Computed values

Pd$_2$SnBi (Pmmn, orthorhombic) by DFT (r2SCAN) → incompressibility 107 GPa
CrVMoO$_6$ (P4$_2$nm, tetragonal) by r2SCAN+U → incompressibility 247 GPa
Pb$_3$Bi$_2$S$_6$ (C2/m, monoclinic) by r2SCAN+rVV10 → incompressibility 51 GPa
YPdP (P63/mmc) by DFT (r2SCAN) → incompressibility 123 GPa